Q: What does r²SCAN give for the (001) face of MgNi2Si2 (I4/mmm, no. 139) (nonmagnetic calculation)?
A: The WF is 3.4 eV.